{"compound": "double perovskite Mn2CrSbO6", "method": "r²SCAN+U shifted to the HSE06 gap", "long-wavelength refractive index": 2.08, "electronic dielectric constant": 4.31, "index of refraction n for 589 nm light": 2.13, "optical anisotropy Δn in the long-wavelength limit": 0.003, "birefringence at 589 nm": 0.002, "constringence": 27}
{"compound": "monoclinic Sn2P2Se6", "space_group": "P21/c", "method": "r²SCAN+rVV10 shifted to the HSE06 gap", "long-wavelength refractive index": 3.15, "electronic dielectric constant": 9.92, "index of refraction n for 589 nm light": 3.81, "optical anisotropy Δn in the long-wavelength limit": 0.082, "birefringence at 589 nm": 0.257, "photon energy hν at the 1 per micron onset of direct absorption [eV]": 2.00}